gas-phase reaction Al(acac)(CH3)2 → Al(CH3C(O)CHC(CH2)O)(CH3) + CH4, acac: acetylacetonate by transition-state theory on ωB97M-V//PBE0-D3(BJ) with Lindemann falloff (remark: this method missed its lab check on main-group rates) → log₁₀ of the unimolecular rate constant k$_{uni}$ (s⁻¹) at 300 °C in 100 Pa of N$_{2}$ -8.2